{"formula": "amorphous SiO2 slab with an areal density of 4.1 OH per nm²", "case": "etch step (*O)2SiF(OH) + HF(g) + HF(g) → (*O)2SiF2 + HF(g) + H2O(g) (HF replacing OH, with a second HF as the proton's relay), at a site where one Si atom starts bonded to F at 1.59, O at 1.59, O at 1.61, O at 1.63 Å, 1.45 nm² cell", "xc": "ωB97M-V//r2SCAN+rVV10", "remark": "not checked against measurements; one patch of a glass that a learned potential made; one site of one small amorphous model; the reference surface relaxed to a lower form; the surface is metastable, as it has a lower form", "pre-reaction coadsorption energy of both molecules, negative when bound [eV]": -1.00, "net reaction energy including product desorption, relative to the separated reactants [eV]": -0.24, "reaction energy with products still adsorbed, relative to the separated reactants [eV]": -1.18, "desorption energy of the two gaseous products together [eV]": 0.94}